First-principles data

We ran DFT (r2SCAN) on LaTaO₄ (lanthanum tantalate) in P2₁/c, no. 14 and found that its enthalpy of formation is -3.5 eV atom⁻¹.
We ran DFT (r2SCAN) on Ba₃Nb₆Si₄O₂₆ in P31m, no. 157 and found that its enthalpy of formation is -3.1 eV atom⁻¹.